Simulation summary

With PBEsol, we obtain for a slab cut parallel to the (11-20) plane of Hf1 N1 (about 8 Å thick, with Mo for the outermost Hf) a work function φ of 4.30 eV.

Calculations on the (11-20) rhombohedral Al1 Pt1 Sr2 surface in R3m (8.7 Å film) with HSE06 yield a work function φ of 3.00 eV.